Computed values

crystal  symmetry  functional  result
tetragonal Y2Ni4InGe3  P-4m2, tetragonal  r2SCAN  Y 4d orbital occupancy per atom 2.1; normalized first moment of the occupied Y 4d projected density of states about E_F -2.63 eV; Ni 3d orbital occupancy per atom 8.9; normalized first moment of the occupied Ni 3d projected density of states about E_F -1.98 eV; In 5s orbital occupancy per atom 1.1; normalized first moment of the occupied In 5s projected density of states about E_F -6.38 eV
monoclinic LaRuIn  C2/m, monoclinic  r2SCAN  In 5s orbital occupancy per atom 1.1; normalized first moment of the occupied In 5s projected density of states about E_F -5.80 eV; In 5p orbital occupancy per atom 2.0; normalized first moment of the occupied In 5p projected density of states about E_F -2.22 eV
tetragonal ScMnFeC2  I-4m2, tetragonal  r2SCAN  Sc 3d orbital occupancy per atom 1.8; normalized first moment of the occupied Sc 3d projected density of states about E_F -3.10 eV; Mn 3d orbital occupancy per atom 5.7; normalized first moment of the occupied Mn 3d projected density of states about E_F -3.19 eV; Fe 3d orbital occupancy per atom 6.8; normalized first moment of the occupied Fe 3d projected density of states about E_F -2.78 eV
VMnPtGa  F-43m  r2SCAN  Ga 4s orbital occupancy per atom 1.3; normalized first moment of the occupied Ga 4s projected density of states about E_F -7.30 eV; Ga 4p orbital occupancy per atom 2.7; normalized first moment of the occupied Ga 4p projected density of states about E_F -3.68 eV
monoclinic Sr2NiSbO6  C2/m, monoclinic  r2SCAN+U  O 2p orbital occupancy per atom 5.2; normalized first moment of the occupied O 2p projected density of states about E_F -2.27 eV
monoclinic KEuSiS4  P21, monoclinic  r2SCAN  K 3p orbital occupancy per atom 6.0; centroid of the occupied K 3p PDOS (E_VBM = 0) -12.92 eV; Eu 5d orbital occupancy per atom 1.7; Eu 4f orbital occupancy per atom 6.4; centroid of the occupied Eu 4f PDOS (E_VBM = 0) -0.98 eV; Si 3p orbital occupancy per atom 2.2
tetragonal MgRuP  P4/nmm, tetragonal  r2SCAN  Ru 4d orbital occupancy per atom 7.5; normalized first moment of the occupied Ru 4d projected density of states about E_F -3.29 eV; P 3p orbital occupancy per atom 3.9; normalized first moment of the occupied P 3p projected density of states about E_F -5.19 eV
monoclinic YTiBO5  C2/c, monoclinic  r2SCAN  Y 4d orbital occupancy per atom 1.1; centroid of the occupied Y 4d PDOS (E_VBM = 0) -2.66 eV; Ti 3d orbital occupancy per atom 1.9; centroid of the occupied Ti 3d PDOS (E_VBM = 0) -3.25 eV; B 2p orbital occupancy per atom 1.0; centroid of the occupied B 2p PDOS (E_VBM = 0) -4.64 eV
tetragonal Ni4CBi2  I4/mmm, tetragonal  r2SCAN  Ni 3d orbital occupancy per atom 8.8; normalized first moment of the occupied Ni 3d projected density of states about E_F -2.03 eV; C 2p orbital occupancy per atom 3.5; normalized first moment of the occupied C 2p projected density of states about E_F -5.94 eV; Bi 6s orbital occupancy per atom 1.9; normalized first moment of the occupied Bi 6s projected density of states about E_F -11.28 eV
tetragonal La2NiIn8  P4/mmm, tetragonal  r2SCAN  In 5s orbital occupancy per atom 1.1; normalized first moment of the occupied In 5s projected density of states about E_F -5.39 eV; In 5p orbital occupancy per atom 1.9; normalized first moment of the occupied In 5p projected density of states about E_F -2.85 eV
tetragonal Ra2ScO3Cl  P4/nmm, tetragonal  r2SCAN  Sc 3d orbital occupancy per atom 1.3; centroid of the occupied Sc 3d PDOS (E_VBM = 0) -1.72 eV; O 2p orbital occupancy per atom 5.2; centroid of the occupied O 2p PDOS (E_VBM = 0) -1.27 eV; Cl 3p orbital occupancy per atom 5.8; centroid of the occupied Cl 3p PDOS (E_VBM = 0) -2.71 eV
monoclinic La6Co3Ga  P21/m, monoclinic  r2SCAN  Ga 4s orbital occupancy per atom 1.3; normalized first moment of the occupied Ga 4s projected density of states about E_F -5.72 eV; Ga 4p orbital occupancy per atom 2.1; normalized first moment of the occupied Ga 4p projected density of states about E_F -1.06 eV
orthorhombic SrSn3Te4  Cmmm, orthorhombic  r2SCAN+rVV10  Sn 5s orbital occupancy per atom 1.9; centroid of the occupied Sn 5s PDOS (E_VBM = 0) -6.36 eV; Sn 5p orbital occupancy per atom 1.9; Te 5s orbital occupancy per atom 1.8; centroid of the occupied Te 5s PDOS (E_VBM = 0) -11.44 eV; Te 5p orbital occupancy per atom 4.6
hexagonal KSnBi  P63mc, hexagonal  r2SCAN+rVV10  K 3p orbital occupancy per atom 6.0; centroid of the occupied K 3p PDOS (E_VBM = 0) -15.34 eV; Sn 5s orbital occupancy per atom 1.6; centroid of the occupied Sn 5s PDOS (E_VBM = 0) -6.90 eV; Sn 5p orbital occupancy per atom 2.6; centroid of the occupied Sn 5p PDOS (E_VBM = 0) -2.28 eV
hexagonal SmMgPd  P-62m, hexagonal  r2SCAN  Sm 5d orbital occupancy per atom 2.3; normalized first moment of the occupied Sm 5d projected density of states about E_F -2.00 eV; Pd 4d orbital occupancy per atom 9.4; normalized first moment of the occupied Pd 4d projected density of states about E_F -3.42 eV
Fe14NiIr  Cmmm  r2SCAN  Fe 3d orbital occupancy per atom 6.7; normalized first moment of the occupied Fe 3d projected density of states about E_F -2.50 eV; Ni 3d orbital occupancy per atom 8.7; normalized first moment of the occupied Ni 3d projected density of states about E_F -2.99 eV; Ir 5d orbital occupancy per atom 8.1; normalized first moment of the occupied Ir 5d projected density of states about E_F -3.56 eV